WC predicts that Zn2HfSnO6 [No. 146] has an average electron effective mass of 0.29 m_e.
DFT-PBE gives ordered Ba0.5Sr0.25Ca0.25ZrO3 [No. 139] an average electron effective mass of 0.51 m_e.
PBE+D3(BJ) predicts that PbMg2I3Br3 [No. 6] has an average electron effective mass of 0.83 m_e.
DFT-PBEsol gives YScNb2O8 [No. 3] an average electron effective mass of 2.08 m_e.
DFT-PBEsol gives Ca2CdC3N6 [No. 12] an average electron effective mass of 0.95 m_e.
DFT-r2SCAN gives a free-standing 2D crystal of ordered In0.5Ga0.5S0.25Se0.75 [No. 8] (1 layer) an average electron effective mass of 0.18 m_e.
DFT-PBE gives B6N3AsP2 [P31m] (remark: doubtful) an average electron effective mass of 0.48 m_e.
DFT-PBE predicts that Al2PAs [P3m1] has an average electron effective mass of 0.33 m_e.